Calculated properties

| formula | case | functional | remark | adsorbate-induced vacuum level shift relative to the adsorbate-free surface [eV] |
|---|---|---|---|---|
| ZrO2(-111) (monoclinic, hydroxylated, bridging OH at 4.5 nm⁻²) | intact adsorbed Si(nPr)(OMe)3, surface coverage 0.75 nm⁻² | r²SCAN on r²SCAN+rVV10 geometries | a bond of the surface opens | -0.71 |
| α-quartz SiO2(0001) with a geminal silanol density of 9.7 nm⁻² | intact adsorbed acetic acid, surface coverage 0.70 nm⁻² | r²SCAN on r²SCAN+rVV10 geometries | - | -0.61 |